interface model of orthorhombic Hf0.5Zr0.5O2(100) on a-SiO2, Si atom (bonded to 3 O at 1.61 to 1.62 Å and 1 Si at 2.33 Å; 1.2 Å from the defect's centre; 5.7 Å into the amorphous SiO2 from the interface) at an O vacancy (charge 0; 5.8 Å into the amorphous SiO2 from the interface) in a stack; r2SCAN ΔSCF on HSE06 geometries (remark: atoms' shifts narrowly missed their lab check; one small model of the interface; the alloy is an ordered stand-in; the frozen core made Si's shifts 12% too large in test molecules); Si 2p XPS peak shift toward higher binding energy from the average position inside the amorphous SiO2 before the defect is introduced -0.89 eV
film of Hf0.5Zr0.5O2 on SiO2-covered Si(001), Si atom (bonded to 3 O at 1.62 to 1.63 Å and 1 Si at 2.35 Å; 2.1 Å from the defect's centre; 0.8 Å into the amorphous SiO2 from the SiO2/Hf0.5Zr0.5O2 interface nearest the channel's lower face) at an O vacancy (charge 0; 0.8 Å into the amorphous SiO2 from the SiO2/Hf0.5Zr0.5O2 interface nearest the channel's lower face) in a stack; r2SCAN ΔSCF on HSE06 geometries (remark: atoms' shifts narrowly missed their lab check; one small model of the interface; atoms move off their sites; the frozen core made Si's shifts 12% too large in test molecules; includes this model's interface dipole); Si 2p binding energy minus its mean over interior atoms of the silicon without the defect 2.54 eV
4H-CSi, defect pair of vanadium on the Si site and Si on the C site, 4H polytype, charge +1, on the C site with 4 Si at 1.89 Å and the Si site with 4 C at 1.88 to 1.89 Å, atom: Si with 3 Si at 2.20 Å and 1 V at 2.29 Å, part of the defect; PBEsol ΔSCF on r2SCAN geometries (remark: such values missed their lab check; the frozen core may make Si's shifts 10 to 20% too large); Si 2p core-level binding energy shift relative to the average over Si sites in the perfect crystal -2.20 eV
m-O2Zr, Si_Zr–Ca_Zr complex, charge -2, atom: Si with 4 O at 1.62 to 1.70 Å, part of the defect; r2SCAN ΔSCF (remark: such values missed their lab check; the frozen core may make Si's shifts 10 to 20% too large); Si 2p BE shift referenced to the silicon-on-zirconium defect with charge 0 -0.66 eV; initial-state component of the Si 2p XPS chemical shift, referenced to silicon substituting for zirconium in the 0 charge state -0.70 eV; final-state relaxation contribution to the Si 2p BE shift (reference: Si on the Zr sublattice at charge 0) 0.04 eV
film of ZrO2 on SiO2-covered Si(001), Si atom (bonded to 4 Si at 2.37 to 2.40 Å; 6.7 Å from the defect's centre; 1.6 Å into the Si from the Si/SiO2 interface at the channel's upper face) at interstitial H (charge -1; 2.7 Å into the amorphous SiO2 from the SiO2/ZrO2 interface nearest the channel's upper face) in a stack; PBEsol ΔSCF on HSE06 geometries (remark: atoms' shifts narrowly missed their lab check; one small model of the interface; the frozen core made Si's shifts 12% too large in test molecules); Si 2p binding energy minus its mean over interior atoms of the silicon without the defect -0.07 eV; initial-state part of ΔEB(Si 2p) w.r.t. the mean EB of interior sites in the Si with the defect absent -0.19 eV; total minus initial-state Si 2p binding energy shift, both relative to the interior average of the defect-free Si 0.12 eV
SiO2 on the polar planes of GaN, Si atom (bonded to 3 O at 1.62 to 1.64 Å and 1 Si at 2.37 Å; 1.4 Å from the defect's centre; 3.5 Å into the amorphous SiO2 from the interface at the Ga face (0001) of GaN) at an O vacancy (charge 0; 2.5 Å into the amorphous SiO2 from the interface at the Ga face (0001) of GaN) in a stack; r2SCAN ΔSCF on HSE06 geometries (remark: atoms' shifts narrowly missed their lab check; one small model of the interface; the frozen core made Si's shifts 12% too large in test molecules); Si 2p XPS peak shift toward higher binding energy from the average position inside the amorphous SiO2 before the defect is introduced -1.24 eV
amorphous SiO2 on amorphous InGaZnO4, Si atom (bonded to 3 O at 1.58 to 1.69 Å and 1 Si at 2.39 Å; 1.4 Å from the defect's centre; 2.0 Å into the amorphous SiO2 from the interface) at an O vacancy (charge 0; 3.2 Å into the amorphous SiO2 from the interface) in a stack; r2SCAN ΔSCF on HSE06 geometries (remark: atoms' shifts narrowly missed their lab check; one small model of the interface; the frozen core made Si's shifts 12% too large in test molecules); Si 2p XPS peak shift toward higher binding energy from the average position inside the amorphous SiO2 before the defect is introduced -1.50 eV
TiN(001)/a-SiO2/TiN(001) (+1.7 O/nm²), Si atom (bonded to 2 O at 1.63 to 1.71 Å, 1 N at 1.76 Å and 1 Si at 2.56 Å; 1.4 Å from the defect's centre; 2.0 Å into the amorphous SiO2 from the electrode's outer plane) at an O vacancy (2.0 Å into the amorphous SiO2 from the electrode's outer plane) in a stack; LAK ΔSCF on r2SCAN geometries (remark: atoms' shifts narrowly missed their lab check; one small model of the interface; the shift's zero is unsure by a few tenths of an eV; the frozen core made Si's shifts 12% too large in test molecules); Si 2p core-level shift relative to the mean binding energy 3 to 5.5 Å from the metal in defect-free amorphous SiO2 -1.35 eV
SiO2 on silicon(001) strained 1.5% in biaxial tension, Si atom (bonded to 2 O at 1.62 to 1.66 Å and 2 Si at 2.37 to 2.42 Å; 3.8 Å from the defect's centre; 2.1 Å into the Si from the interface) at a Si vacancy (charge -1; spin moment 1 μB; 2.1 Å into the Si from the interface) in a stack; HSE06 ΔSCF (remark: atoms' shifts narrowly missed their lab check; one small model of the interface; the mean of any spin-split line; atoms move off their sites; the frozen core made Si's shifts 12% too large in test molecules); Si 2p binding energy minus its mean over interior atoms of the silicon without the defect 1.21 eV
amorphous Al2O3 on amorphous SiO2, Si atom (bonded to 1 H at 1.47 Å and 3 O at 1.62 to 1.63 Å; bonded to the added H; 2.6 Å into the amorphous SiO2 from the interface) at interstitial H (charge -1; 3.8 Å into the amorphous SiO2 from the interface) in a stack; HSE06 ΔSCF (remark: atoms' shifts narrowly missed their lab check; one small model of the interface; atoms move off their sites; the frozen core made Si's shifts 12% too large in test molecules); defect-induced shift in the Si 2p binding energy of the same atom -1.52 eV
amorphous SiO2 with a monoclinic HfO2(001) overlayer, Si atom (bonded to 3 O at 1.62 to 1.71 Å and 1 Si at 2.36 Å; 1.4 Å from the defect's centre; 1.5 Å into the amorphous SiO2 from the interface) at an O vacancy (charge 0; 2.0 Å into the amorphous SiO2 from the interface) in a stack; HSE06 ΔSCF (remark: atoms' shifts narrowly missed their lab check; one small model of the interface; the frozen core made Si's shifts 12% too large in test molecules); Si 2p XPS peak shift toward higher binding energy from the average position inside the amorphous SiO2 before the defect is introduced -1.58 eV
Si0.75Ge0.25(001) channel strained to Si with HfO2/SiO2 as gate dielectric, Si atom (bonded to 3 Si at 2.35 to 2.39 Å; 2.1 Å from the defect's centre; 3.0 Å into the Si0.75Ge0.25 from the Si0.75Ge0.25/SiO2 interface at the channel's upper face) at a Si vacancy (charge -2; 1.7 Å into the Si0.75Ge0.25 from the Si0.75Ge0.25/SiO2 interface at the channel's upper face) in a stack; r2SCAN ΔSCF on HSE06 geometries (remark: atoms' shifts narrowly missed their lab check; one small model of the interface; the alloy is an ordered stand-in; atoms move off their sites; the frozen core made Si's shifts 12% too large in test molecules); Si 2p binding energy shift referenced to the average in the interior of defect-free Si0.75Ge0.25 -1.40 eV